{"compound": "rhombohedral PtCa₂Si", "space_group": "R3m, #160", "system": "Al_Pt defect, on 1 of 7 sublattice sites", "method": "PBEsol", "density of states within about 0.4 eV of the Fermi level [states/eV per atom]": 0.665}
{"compound": "NbW3Se5Te3", "space_group": "Cm", "system": "neutral Se vacancy (site 1 of 5), 24-atom cell", "method": "r2SCAN+rVV10", "mean outward shift of the defect site's first shell of neighbours [Å]": -0.148, "largest shift of a host atom [Å]": 0.224}
{"compound": "ZnO", "space_group": "F-43m", "system": "Fe substituting for Zn, 1 in 16", "method": "HSE06", "remark": "doubtful: the moment doesn't fit the electron count, so bands are partly filled on this k-mesh", "theoretical widest gap near the Fermi level [eV]": 2.109, "theoretical gap between filled and empty levels [eV]": 0.000, "net spin moment of the cell [μB]": 4.25, "largest spin moment on one atom [μB]": 3.756, "experiment": "undoped ZnO (zinc blende, F-43m): band gap 3.27 eV"}
{"compound": "monoclinic Y₂Mg₉Sr", "space_group": "C2/m, #12", "system": "Ca_Mg defect (site 2 of 3), on 1 of 27 sublattice sites", "method": "r2SCAN", "density of states within about 0.4 eV of the Fermi level [states/eV per atom]": 0.760}